DFT results

rev-vdW-DF2 gives benzene adsorbed on TiN(111), with a full layer of NH in the places of the next N (molecular adsorption, coverage 1.08 nm⁻²) (remark: not checked against measurements; an idealized termination) an E_ads (negative for stable adsorption) of -0.40 eV. HSE06 (partly with r²SCAN force constants) + T-matrix and Boltzmann transport gives Zn_i in BN in F-43m, No. 216 (charge state +2, free-carrier scattering neglected, defect concentration 1 × 10²⁰ cm⁻³) (remark: the same calculation in r2SCAN missed its lab check on dopants that give free carriers; the defect's scattering is probably a little low; from a small supercell, whose images affect the defect strongly) a mean inverse phonon lifetime at 3 THz from defect-induced force-constant changes alone of 0.26 ns⁻¹, a mean inverse phonon lifetime at 4 THz from defect-induced force-constant changes alone of 0.83 ns⁻¹, a mean inverse phonon lifetime at 6 THz from defect-induced force-constant changes alone of 4.5 ns⁻¹, a mean inverse phonon lifetime at 8 THz from defect-induced force-constant changes alone of 17 ns⁻¹, a mean inverse phonon lifetime at 12 THz from defect-induced force-constant changes alone of 140 ns⁻¹ and a mean inverse phonon lifetime at 16 THz from defect-induced force-constant changes alone of 200 ns⁻¹. r²SCAN+rVV10 gives the reaction Si-N + H2O → Si-OH + H-N of one molecule with one Si-N bond in a-SiN:H ([H] = 20 at.%, cell composition Si44N62H26) (bond selected as typical, Si–N distance 1.76 Å, first shell of 4 N for the attacked Si and 3 Si for the leaving N, Si–N–Si angles involving the bond 120°, 122°) (remark: not checked against measurements; the glass is a bond-switching model) a ΔE(free molecule + empty glass → pre-reaction complex) of -0.37 eV. r2SCAN meta-GGA gives the bcc Mo Σ3[1-10](774)/(558) ATGB a radius of the largest interstitial hole, to the nearest nucleus of 2.13 Å. HSE06 on r²SCAN geometries predicts that an O atom (bonded to 1 In, 2 Ga and 1 Zn; 3.73 Å from the defect) at interstitial H (charge +1; as a hydroxyl; nearest metals Ga at 2.3 Å, Zn at 2.4 Å, Ga at 2.5 Å, Ga at 2.9 Å and In at 3.3 Å) in amorphous oxide with a metal composition of In:Ga:Zn = 2:1:2 (remark: such values missed their lab check; a learned potential made the glass; includes a lasting rearrangement of the glass) has a C_Q (e²qQ/h) of ¹⁷O of 3.49 MHz. PBEsol ΔSCF on r²SCAN+rVV10 geometries gives a Cl atom (in Cl2HOZr; bonded to Zr; accepting an H bond from O; one of 2 alike) of the adsorbed product of the step O-ZrCl3* + H2O → O-ZrCl2(OH)* + HCl (earlier: ZrCl4 binds at O-H and loses Cl as HCl) on amorphous InGaZnO4 with 6.9 OH per nm² (coverage 0.86 per nm²) (remark: not checked against measurements; one small patch, and a learned potential made the glass; the surface is metastable, as it has a lower form; the product may have lower forms) a ΔE_B(Cl 2p3/2) relative to Zr-bonded Cl in ZrCl4 gas of -3.09 eV. optB88-vdW//rev-vdW-DF2 predicts that adsorbed CO on Rh(111) with preadsorbed N at 4.0 atoms/nm² (1.01 nm² surface supercell) (remark: the same calculation in rev-vdW-DF2 missed its lab check on clean surfaces) has an adsorption energy (negative values indicate binding) of -1.84 eV and a coverage-induced change in adsorption energy from the clean surface (positive if weaker) of 0.16 eV. r2SCAN meta-GGA gives an O atom (neighbours Ga at 1.86 Å (which has 5 O), Zn at 1.88 Å (4 O), In at 2.20 Å (5 O); 3.08 Å from the defect) at an O vacancy (charge 0; the missing O was bonded to 3 In; nearest metals In at 1.8 Å, In at 2.0 Å, In at 2.6 Å, Ga at 3.4 Å and Ga at 4.0 Å) in amorphous oxide with a metal composition of In:Ga:Zn = 1:2:1 (remark: such values missed their lab check; a learned potential made the glass; includes a lasting rearrangement of the glass) a C_Q (e²qQ/h) of ¹⁷O of 3.73 MHz and a quadrupolar asymmetry of 0.82. RPBE gives Sb2 cluster on Ru(0001) (putative global minimum, unreacted with the surface) (remark: the same calculation in r2SCAN+rVV10 missed its lab check) a cluster binding energy per atom vs. separated adatoms on the surface (positive = bound) of 0.02 eV, an energy cost of splitting off one atom as an isolated adatom of 0.04 eV and a binding energy per atom relative to free atoms (positive = bound) of 3.95 eV. ωB97M-V//PBE0-D3(BJ) gives the gas-phase reaction Ta(NtBu)(NMe2)3 + H2O → Ta(NtBu)(NMe2)2(OH) + HNMe2 (remark: not checked against measurements) an enthalpy change of the reaction at 298 K of -47.9 kJ mol⁻¹, a Gibbs energy change on reaction at 298 K and 1 bar of -58 kJ mol⁻¹, a Gibbs energy change on reaction at 500 K and 1 bar of -66 kJ mol⁻¹ and a Gibbs energy change on reaction at 700 K and 1 bar of -75 kJ mol⁻¹. r2SCAN meta-GGA predicts that an added In atom in a-SiO2 (E_F halfway between the valence and conduction band edges) (remark: not checked against measurements; a learned potential made the glass) has a thermodynamically stable charge state of 1 e. r2SCAN meta-GGA predicts that oxygen vacancy with 2 incorporated hydrogen atoms near the interface of amorphous SiO2 on amorphous InGaZnO4 (2.2 angstroms inside the InGaZnO4 (amorphous) from interface 1) (remark: one site in one model; a lower structure may be missing; the passivant doesn't stay bonded at the defect; binding against interstitial H probably comes from the glass's unlike sites, not an attraction; includes a wider rearrangement of the stack; an unsure charge correction; not checked against measurements) has an energy gained by binding 2 separate interstitial H atoms from 6.0 Å into a-InGaZnO4 (positive if bound), E_F at the middle of the a-InGaZnO4 band gap of 0.46 eV.